DFT results

Task: estimate the r2SCAN meta-GGA result for O on P's site in zinc-blende GaP in F-43m (charge -1).
Answer: distance from O to Ga (the 4 nearest Ga) 2.10 Å and stretching force constant between O and Ga (the 4 nearest Ga) 2.1 eV/Å²